Simulation summary

According to LDA, Zr_V (12-fold site) in V3Mo3B4 (space group C2) (1/9 substitution) has a density of states within about 0.4 eV of the Fermi level of 0.453 states/eV per atom. At the HSE06 level, D019 Ti3In (space group P63/mmc) shows a density of states within about 0.4 eV of the Fermi level of 0.699 states/eV per atom.